{"compound": "4H-carborundum", "system": "complex formed by Ga at the Si position and vanadium at the Si position, 4H polytype, charge -1, spin 1/2, on the hexagonal site of Si and the quasi-cubic site of Si, about Cs symmetry, nucleus: C with 2 Si at 1.84 Å, 1 V at 1.92 Å and 1 Ga at 2.02 Å, 1.92 Å from the atom with the most spin", "method": "r2SCAN on HSE06 geometries", "remark": "in a test radical the isotropic part was over 25% off the all-electron value", "carbon-13 contact hyperfine coupling [MHz]": -21.4, "axial component b of the carbon-13 hyperfine tensor (A∥ = a + 2b) [MHz]": -2.45}
{"compound": "carbon", "space_group": "No. 227", "system": "Be_C–S_C pair, charge -1, spin 1/2, about Cs symmetry, nucleus: C with 3 C at 1.51 to 1.55 Å and 1 S at 1.70 Å, 1.7 Å from the atom with the most spin, mean of 2 alike", "method": "DD-PBE0 on HSE06 geometries", "carbon-13 contact hyperfine coupling [MHz]": 67.4, "axial component b of the carbon-13 hyperfine tensor (A∥ = a + 2b) [MHz]": 4.04, "Voronoi atomic spin population ρ [electrons]": 0.053}